LiCH3Se3 in Pna21
functional: PBE+D3(BJ)
remark: doubtful
hole conductivity effective mass (directional harmonic mean): 1.858 mₑ